Computed values

GFN1-xTB (tight binding) gives Ga4AlP3As2 (R3m) a lowest Γ-point phonon frequency excluding acoustic modes (imaginary reported as negative) of 40.20 cm^-1.